formula, space group, functional, inverse range of the screening [Å⁻¹]
monoclinic GaAlO3, C2/m, a fit to the RPA's screening (on r²SCAN's bands), 1.47
MgGa2GeN4, I-42m, a fit to the RPA's screening (on r²SCAN's bands), 1.40
aluminum tantalate, C2/m, a fit to the RPA's screening (on r²SCAN's bands), 1.40
Ag2BeSnS4, I-4, a fit to the RPA's screening (on r²SCAN's bands), 1.26
BaBS3, Pnnm, a fit to the RPA's screening (on r²SCAN's bands), 1.18
RbSm(CO3)2, C2/c, a fit to the RPA's screening (on r²SCAN's bands), 1.38
Zn2SiS4, I-42m, a fit to the RPA's screening (on r²SCAN's bands), 1.27
CaY2Se2S2, P2/m, a fit to the RPA's screening (on r²SCAN's bands), 1.23
Bi2Sn2Te5, P-3m1, a fit to the RPA's screening (on r²SCAN's bands), 1.14
CdAlSbS, Cc, a fit to the RPA's screening (on r²SCAN's bands), 1.17
lead squarate, I4/mcm, a fit to the RPA's screening (on r²SCAN's bands), 1.29
La2SeF4, R-3m, a fit to the RPA's screening (on r²SCAN's bands), 1.37
defect chalcopyrite zinc indium telluride, -, a fit to the RPA's screening (on r²SCAN's bands), 1.13
MgAl2GeN4, Pmn2_1, a fit to the RPA's screening (on r²SCAN's bands), 1.38
YTiNbO6, P2_1/c, a fit to the RPA's screening (on r²SCAN's bands), 1.44
AlSiO3, P-31m, a fit to the RPA's screening (on r²SCAN's bands), 1.43
Ga7AlO12, P-1, a fit to the RPA's screening (on r²SCAN's bands), 1.45
K2Zr2O5, Pnna, a fit to the RPA's screening (on r²SCAN's bands), 1.36
zirconium phosphate sulfate, Pc, a fit to the RPA's screening (on r²SCAN's bands), 1.30
Ag2MgSiTe4, I-42m, a fit to the RPA's screening (on r²SCAN's bands), 1.14
Na6Hf2O7, P-1, a fit to the RPA's screening (on r²SCAN's bands), 1.32
Mg2HgTe3, Cc, a fit to the RPA's screening (on r²SCAN's bands), 1.09
Ca2Sn3O8, C2/m, a fit to the RPA's screening (on r²SCAN's bands), 1.39
YAM, P2_1/c, a fit to the RPA's screening (on r²SCAN's bands), 1.37
barium magnesium disilicate, P-42_1m, a fit to the RPA's screening (on r²SCAN's bands), 1.37
stannite-type copper zinc germanium sulfide, -, a fit to the RPA's screening (on r²SCAN's bands), 1.29
Ag2ZnGeTe4, I-4, a fit to the RPA's screening (on r²SCAN's bands), 1.15
In2TeSe, R3m, a fit to the RPA's screening (on r²SCAN's bands), 1.14
tetragonal zircon bismuth vanadate, I4_1/amd, a fit to the RPA's screening (on r²SCAN's bands), 1.31
Sr2Al2SiO7, Cmm2, a fit to the RPA's screening (on r²SCAN's bands), 1.39
Ca3PbS4, R-3m, a fit to the RPA's screening (on r²SCAN's bands), 1.26
CuMg2InS4, Pmn2_1, a fit to the RPA's screening (on r²SCAN's bands), 1.22